DFT results

| formula | case | theory | result |
|---|---|---|---|
| the second intermediate in the aqueous cleavage of the Si-N bond of Si(OH)3-NH2 (a cluster model of silicon nitride) by water (helped by ethylenediamine) | 3 further explicit waters, etchant at 1 mol/L, associative path; at this point: adduct | B3LYP-D4/C-PCM | d(Si–N) for the bond to the leaving group 2.009 Å |
| the intermediate in the aqueous cleavage of the Si-N bond of Si(NH2)3-NH2 (a cluster model of silicon nitride) by acetic acid | 3 further explicit waters, etchant at 1 mol/L, associative path; at this point: adduct | B3LYP-D4/C-PCM | d(Si–N) for the bond to the leaving group 2.000 Å; length of the new Si-O bond 1.841 Å; angle θ between the newly formed bond and the bond to the leaving group (LG) 176 degrees |
| second saddle point on the path by which water, aided by HF, cleaves the Si–N bond of the silicon nitride model compound Si(NH₂)₃-N(SiH₃)₂ in aqueous solution | 3 further explicit waters, etchant at 1 mol/L, associative path; at this point: 2 H transfers | B3LYP-D4/C-PCM | d(Si–N) for the bond to the leaving group 1.770 Å; imag. freq. (abs. value) 701 1/cm |
| third intermediate in the aqueous cleavage of the Si-N bond of Si(NH2)2(OH)-N(SiH3)2 (a cluster model of silicon nitride) by water (helped by H3PO4) | 3 further explicit waters, etchant at 1 mol/L, associative path; at this point: adduct | B3LYP-D4/C-PCM | d(Si–N) for the bond to the leaving group 1.798 Å |
| third transition state for Si–N bond cleavage by aqueous OH⁻ in the silicon nitride cluster model Si(NHSiH₃)₂(NH₂)-NH₂ | 3 further explicit waters, etchant at 1 mol/L, associative path; at this point: Si-N breaks | B3LYP-D4/C-PCM | d(Si–N) for the bond to the leaving group 2.374 Å; imag. freq. (abs. value) 82 1/cm |
| fifth intermediate in the aqueous cleavage of the Si-N bond of Si(NHSiH3)2F-NHSiH3 (a cluster model of silicon nitride) by water (helped by H2SO4) | 3 further explicit waters, etchant at 1 mol/L, its parts already together, associative path; at this point: adduct | B3LYP-D4/C-PCM | d(Si–N) for the bond to the leaving group 1.776 Å |
| second transition state of the Si-N bond-breaking wet-etch reaction of Si(NHSiH₃)₂F-NHSiH₃ (SiN_x cluster model) with aqueous HF₂⁻ | 3 further explicit waters, etchant at 1 mol/L, associative path; at this point: 2 H transfers | B3LYP-D4/C-PCM | d(Si–N) for the bond to the leaving group 1.818 Å; imag. freq. (abs. value) 1003 1/cm |
| fifth transition state in the aqueous cleavage of the Si-N bond of Si(NH2)2F-NHSiH3 (a cluster model of silicon nitride) by water | 4 further explicit waters, in pure water, associative path; at this point: H transfer | B3LYP-D4/C-PCM | d(Si–N) for the bond to the leaving group 2.012 Å; imag. freq. (abs. value) 672 1/cm |
| intermediate in the aqueous cleavage of the Si-N bond of Si(OH)3-NH2 (a cluster model of silicon nitride) by HF | 3 further explicit waters, etchant at 1 mol/L, associative path; at this point: adduct | B3LYP-D4/C-PCM | d(Si–N) for the bond to the leaving group 1.935 Å; length of the new Si-F bond 1.711 Å; angle θ between the newly formed bond and the bond to the leaving group (LG) 180 degrees |
| transition state 2 of the aqueous Si(NH₂)F₂-NH₂ + H₃PO₄ reaction (Si-N cleavage, silicon nitride cluster model) | 3 further explicit waters, etchant at 1 mol/L, associative path; at this point: H transfer | B3LYP-D4/C-PCM | d(Si–N) for the bond to the leaving group 1.682 Å; imag. freq. (abs. value) 296 1/cm |
| third intermediate in the aqueous cleavage of the Si-N bond of Si(OSiH3)3-NHSiH3 (a cluster model of silicon oxynitride) by F⁻ | 3 further explicit waters, etchant at 1 mol/L, associative path; at this point: adduct | B3LYP-D4/C-PCM | d(Si–N) for the bond to the leaving group 2.024 Å; length of the new Si-F bond 1.713 Å; angle θ between the newly formed bond and the bond to the leaving group (LG) 85 degrees |
| third TS of H₃PO₄-promoted hydrolytic Si–N bond scission in aqueous Si(NH₂)₂F-NH₂ (a molecular model of silicon nitride) | 3 further explicit waters, etchant at 1 mol/L, associative path; at this point: 2 H transfers | B3LYP-D4/C-PCM | d(Si–N) for the bond to the leaving group 1.946 Å; imag. freq. (abs. value) 954 1/cm |
| third intermediate in the aqueous cleavage of the Si-N bond of Si(NH2)2(OH)-NHSiH3 (a cluster model of silicon nitride) by HF with H3O⁺ | 3 further explicit waters, etchant at 1 mol/L, its parts already together, associative path; at this point: adduct | B3LYP-D4/C-PCM | d(Si–N) for the bond to the leaving group 1.798 Å; length of the new Si-F bond 1.709 Å; angle θ between the newly formed bond and the bond to the leaving group (LG) 174 degrees |
| third transition state in the aqueous cleavage of the Si-N bond of Si(OH)2F-NHSiH3 (a cluster model of silicon nitride) by acid hydrolysis with H3O⁺ | 3 further explicit waters, etchant at 1 mol/L, associative path; at this point: Si-N breaks | B3LYP-D4/C-PCM | d(Si–N) for the bond to the leaving group 2.683 Å; imag. freq. (abs. value) 70 1/cm |
| first intermediate in the aqueous cleavage of the Si-N bond of Si(OH)2-NH in the ring Si(OH)2NH(SiH2NH)3 (a cluster model of silicon nitride) by acid hydrolysis with H3O⁺ | 3 further explicit waters, etchant at 1 mol/L, associative path; at this point: adduct | B3LYP-D4/C-PCM | d(Si–N) for the bond to the leaving group 1.962 Å |
| third TS of H₃PO₄-promoted hydrolytic Si–N bond scission in aqueous Si(OH)₃-N(SiH₃)₂ (a molecular model of silicon nitride) | 3 further explicit waters, etchant at 1 mol/L, associative path; at this point: Si-N breaks | B3LYP-D4/C-PCM | d(Si–N) for the bond to the leaving group 2.336 Å; imag. freq. (abs. value) 170 1/cm |
| second Si–N cleavage intermediate of Si(NH₂)₂(OH)-NHSiH₃ (SiN_x cluster model) in aqueous medium with H₂SO₄ as the attacking reagent | 3 further explicit waters, etchant at 1 mol/L, its parts already together, associative path; at this point: adduct | B3LYP-D4/C-PCM | d(Si–N) for the bond to the leaving group 1.762 Å |
| the second intermediate in the aqueous cleavage of the Si-N bond of Si(NH2)2-NH in the ring Si(NH2)2NH(SiH2NH) (a cluster model of silicon nitride) by HF with H3O⁺ | 3 further explicit waters, etchant at 1 mol/L, its parts already together, associative path; at this point: adduct | B3LYP-D4/C-PCM | d(Si–N) for the bond to the leaving group 2.099 Å; length of the new Si-F bond 1.675 Å; angle θ between the newly formed bond and the bond to the leaving group (LG) 174 degrees |
| first intermediate in the aqueous cleavage of the Si-N bond of SiCl(OH)2-NHSiH3 (a cluster model of nitride with leftover Cl) by acid hydrolysis with H3O⁺ | 3 further explicit waters, etchant at 1 mol/L, associative path; at this point: adduct | B3LYP-D4/C-PCM | d(Si–N) for the bond to the leaving group 1.940 Å |
| transition state 2 of the aqueous Si(NHSiH₃)₂(OH)-NHSiH₃ + HCl reaction (Si-N cleavage, silicon nitride cluster model) | 3 further explicit waters, etchant at 1 mol/L, its parts already together, associative path; at this point: Si-N breaks | B3LYP-D4/C-PCM | d(Si–N) for the bond to the leaving group 2.535 Å; imag. freq. (abs. value) 130 1/cm |
| first intermediate in the aqueous cleavage of the Si-N bond of SiF3-N(SiH3)2 (a cluster model of silicon nitride) by HO2⁻ (keeping its O-O bond) | 3 further explicit waters, etchant at 1 mol/L, associative path; at this point: adduct | B3LYP-D4/C-PCM | d(Si–N) for the bond to the leaving group 1.746 Å; length of the new Si-O bond 1.721 Å; angle θ between the newly formed bond and the bond to the leaving group (LG) 123 degrees |
| first transition state for H₃PO₄-assisted hydrolysis of the Si–N bond in the silicon nitride cluster model Si(NH₂)₃-N(SiH₃)₂ in aqueous solution | 3 further explicit waters, etchant at 1 mol/L, associative path; at this point: Si-O forms | B3LYP-D4/C-PCM | d(Si–N) for the bond to the leaving group 1.732 Å; imag. freq. (abs. value) 75 1/cm; bond-forming Si–O distance 2.400 Å; angle of the bond being formed to the leaving-group bond 85 degrees |
| third intermediate in the aqueous cleavage of the Si-N bond of Si(NH2)(OH)2-N(SiH3)2 (a cluster model of silicon nitride) by OH⁻ | 3 further explicit waters, etchant at 1 mol/L, associative path; at this point: adduct | B3LYP-D4/C-PCM | d(Si–N) for the bond to the leaving group 1.828 Å |
| second Si–N cleavage intermediate of Si(NH₂)₃-NHSi(OH)₃ (SiN_x cluster model) in water with OH⁻ as the attacking species | 3 further explicit waters, etchant at 1 mol/L, associative path; at this point: adduct | B3LYP-D4/C-PCM | d(Si–N) for the bond to the leaving group 1.741 Å; length of the new Si-O bond 1.745 Å; angle θ between the newly formed bond and the bond to the leaving group (LG) 96 degrees |
| third transition state in the aqueous cleavage of the Si-N bond of SiF3-N(SiH3)2 (a cluster model of silicon nitride) by HF with acetic acid | 3 further explicit waters, etchant at 1 mol/L, its parts already together, associative path; at this point: Si-O forms | B3LYP-D4/C-PCM | d(Si–N) for the bond to the leaving group 1.955 Å; imag. freq. (abs. value) 62 1/cm; bond-forming Si–O distance 3.154 Å; angle of the bond being formed to the leaving-group bond 91 degrees |
| second Si–N cleavage intermediate of Si(NH₂)₂(OH)-NHSiH₃ (SiN_x cluster model) in water with HF₂⁻ as the attacking species | 3 further explicit waters, etchant at 1 mol/L, associative path; at this point: adduct | B3LYP-D4/C-PCM | d(Si–N) for the bond to the leaving group 1.862 Å; length of the new Si-F bond 1.716 Å; angle θ between the newly formed bond and the bond to the leaving group (LG) 90 degrees |
| third intermediate in the aqueous cleavage of the Si-N bond of Si(NH2)3-N(SiH3)2 (a cluster model of silicon nitride) by H3PO4 | 3 further explicit waters, etchant at 1 mol/L, associative path; at this point: adduct | B3LYP-D4/C-PCM | d(Si–N) for the bond to the leaving group 1.726 Å; length of the new Si-O bond 1.634 Å; angle θ between the newly formed bond and the bond to the leaving group (LG) 117 degrees |
| reactant complex of the gas-phase reaction Si(CH3)3(N(CH3)2) + Si(NH2)(OSiH3)3 → Si(CH3)3(NHSi(OSiH3)3) + HN(CH3)2 | singlet; second reactant: a molecular model of an amino group on oxide; surface modeled: silicon oxynitride | ωB97X-D3(BJ) | r(Si–N) of the scissile bond 1.75 Å; Mayer bond order of the Si–N bond broken in the reaction 0.95; r(H–N) of the scissile bond 1.02 Å; Mayer bond order of the H–N bond broken in the reaction 0.91; d(Si–N) for the bond formed by the reaction 3.93 Å; Si-N Mayer bond order (bond formed by the reaction) 0.00 |
| second transition state in the aqueous cleavage of the Si-N bond of Si(NH2)(OH)2-N(SiH3)2 (a cluster model of silicon nitride) by acid hydrolysis with H3O⁺ | 3 further explicit waters, etchant at 1 mol/L, associative path; at this point: H transfer | B3LYP-D4/C-PCM | d(Si–N) for the bond to the leaving group 1.749 Å; imag. freq. (abs. value) 490 1/cm |
| first transition state in the aqueous cleavage of the Si-N bond of Si(OH)3-NHSiF3 (a cluster model of silicon nitride) by water | 3 further explicit waters, in pure water, associative path; at this point: Si-O forms and 2 H transfers | B3LYP-D4/C-PCM | d(Si–N) for the bond to the leaving group 1.832 Å; imag. freq. (abs. value) 654 1/cm; bond-forming Si–O distance 1.803 Å; angle of the bond being formed to the leaving-group bond 173 degrees |
| first transition state in the aqueous cleavage of the Si-N bond of Si(NHSiH3)(NH2)2-NH2 (a cluster model of silicon nitride) by water | 3 further explicit waters, in pure water, associative path; at this point: Si-O forms | B3LYP-D4/C-PCM | d(Si–N) for the bond to the leaving group 1.700 Å; imag. freq. (abs. value) 122 1/cm; bond-forming Si–O distance 2.561 Å; angle of the bond being formed to the leaving-group bond 79 degrees |
| second transition state of the Si-N bond-breaking wet-etch reaction of Si(OH)₃-NH₂ (SiN_x cluster model) with aqueous NH₂O⁻ | 3 further explicit waters, etchant at 1 mol/L, associative path; at this point: H transfer | B3LYP-D4/C-PCM | d(Si–N) for the bond to the leaving group 1.857 Å; imag. freq. (abs. value) 942 1/cm |